Computed values

Compound & Space group & Case & Method & Remark & Result \\
\hline
Tl$_3$Lu$_5$ & P6$_3$/mcm & neutral thallium vacancy defect (Vac$_\text{Tl}$), 32-atom simulation cell & r2SCAN & - & average outward displacement of the defect's nearest neighbors 0.012 Å; largest host-atom relaxation distance 0.124 Å \\
FrAsSe$_3$ & P2$_1$ & (100) face, d$_{slab}$ = 19.8 Å & sX-LDA & - & calculated VBM–CBM gap 1.1 eV \\
KSe (dipotassium diselenide) & P-62m, No. 189 & Rb substitutional on K (site 1 of 2), sublattice concentration 1/18 & WC & doubtful: it includes the strain energy of another functional's geometry & ΔE$_{sub}$ 0.0 eV \\
RbCdSbCl6 & P312 & - & PET-OMat-S (machine-learned potential) & - & ΔH$_f$ -1.4 eV per atom \\
W$_3$Ti & R$\bar{3}$m & - & r²SCAN+rVV10+SOC & - & near-Fermi-level density of states (DOS, window half-width ≈ 0.2 eV) 0.833 states/eV per atom; average Fermi velocity 4.428 10⁵ m/s \\
W$_3$NbS$_6$Se$_2$ & P3m1 & neutral niobium vacancy defect (Vac$_\text{Nb}$), vs. pure elements, 48 atoms/cell & MACE-MPA-0 (machine-learned potential) & doubtful: it includes the strain energy of another functional's geometry & formation energy E$_f$ 5.8 eV \\
Sn$_3$InPt$_{12}$ & P4/mmm & aluminum-for-platinum substitution (Al$_\text{Pt}$) (site 1 of 5), on 1 of 24 sublattice sites & r²SCAN+rVV10 & - & ΔE$_{sub}$ -0.7 eV \\
AuNaGe & Imm2 & neutral sodium vacancy defect (Vac$_\text{Na}$) (site 2 of 2), vs. pure elements, 24 atoms/cell & PBEsol & - & formation energy E$_f$ 1.7 eV \\
Ni$_5$Co$_2$Fe & Cmmm & - & r2SCAN & - & near-Fermi-level density of states (DOS, window half-width ≈ 0.4 eV) 0.856 states/eV per atom; spin polarisation near the Fermi level -69.12 %; Voigt–Reuss–Hill shear modulus 84.47 GPa; Hill-averaged Young's modulus 223.7 GPa; largest on-site spin moment 3.024 μB; ΔH$_{mix}$ relative to Co$_3$Ni$_5$ (Cmmm) and Fe$_3$Ni$_5$ (Cmmm) 6.224 meV atom⁻¹ \\
Co2MoSi3 & R3m & Ge substituting for Si (site 1 of 3), 1 in 12 & GW (G₀W₀@r²SCAN) & - & calculated largest eigenvalue gap in the neighborhood of the Fermi level 0.509 eV; calculated HOMO-LUMO gap 0.509 eV \\
Co$_4$LaCaGe$_4$ & P4/mmm & (101) face, d$_{slab}$ = 14.8 Å & PBEsol & - & calculated VBM–CBM gap 0.0 eV \\
CdCl2-type CdBr$_2$ & - & - & rev-vdW-DF2 & - & volume per atom 29 Å3/atom \\
AuFeSc$_2$ & P4/mmm & neutral gold on the iron site (Au$_\text{Fe}$), vs. pure elements, 32 atoms/cell & r²SCAN+rVV10 & - & formation energy E$_f$ -1.4 eV \\
3R-TaSe$_2$ & - & bismuth-for-tantalum substitution (Bi$_\text{Ta}$), with 11.1% bismuth & optB88-vdW & - & near-Fermi-level density of states (DOS, window half-width ≈ 0.4 eV) 0.550 states/eV per atom \\
Sc2NO & C2/c & (001) surface, 6.7 Å film & r2SCAN & - & average nearest-neighbor distance 2.181 Å; slab thickness between the outermost nuclei 4.527 Å; shortest interatomic distance d$_{min}$ 2.147 Å \\
Sr4PSe2 & P21/m & C substituting for P, 1 in 4 & HSE06 & - & near-Fermi-level density of states (DOS, window half-width ≈ 0.4 eV) 0.314 states/eV per atom \\
GeSe$_2$ & I$\bar{4}$2d & bismuth-for-selenium substitution (Bi$_\text{Se}$), on 1 of 32 sublattice sites & PBEsol & - & total spin magnetic moment of the cell 1 μB; largest on-site spin moment 0.274 μB \\
ordered Cs$_{0.25}$K$_{0.75}$Au & Im$\bar{3}$m & - & AM05 & - & ΔH$_f$ -0.1 eV per atom \\
CoPtF6 & P-31c & - & B3LYP & - & calculated largest eigenvalue gap in the neighborhood of the Fermi level 3.316 eV; calculated HOMO-LUMO gap 3.316 eV; largest on-site spin moment 2.698 μB \\
CoFe$_4$Mn & P3m1 & (11$\bar{2}$0) face, d$_{slab}$ = 6.1 Å & PBEsol & doubtful & near-Fermi-level density of states (DOS, window half-width ≈ 0.2 eV) 1.223 states/eV per atom; spin polarisation near the Fermi level 1.51 %; largest on-site spin moment 2.828 μB \\
GaNiZr & P$\bar{6}$2m & (10$\bar{1}$0) face, d$_{slab}$ = 11.8 Å & HSE06 & - & calculated VBM–CBM gap 0.0 eV \\
Pt7Pd2 & P-31m & (0001) surface, 20.3 Å film & LDA & - & work function 6.1 eV \\
Al$_6$Cu$_4$CaSr & P6/mmm & - & PBEsol+D3(BJ) & doubtful & near-Fermi-level density of states (DOS, window half-width ≈ 0.4 eV) 0.321 states/eV per atom \\
InAgP$_2$Se$_6$ & P$\bar{3}$1c & two-dimensional structure, 1-layer slab & rVV10 & - & EA 4.7 eV \\